First-principles data

Ge2SSe, two-dimensional crystal, +1% biaxial strain in its plane; LDA (remark: without LO-TO splitting); highest Γ-point phonon frequency: 315 1/cm